Computed values

- polar o-phase (Pca21) Hf<sub>0.5</sub>Zr<sub>0.5</sub>O<sub>2</sub> (001) layer between two grounded Cu (001) contacts, 8 cation planes thick, ordered alloy, fcc Cu strained to fit the film, abrupt single-domain model, polarization counted from cubic fluorite, at the interface that the polarization points toward: r2SCAN+rVV10 (remark: not checked against measurements) areal density of contacts from the film's Hf to the electrode's Cu 15.1 per nm², shortest length of contacts from the film's Hf to the electrode's Cu 2.88 Å, mean length of contacts from the film's Hf to the electrode's Cu 3.03 Å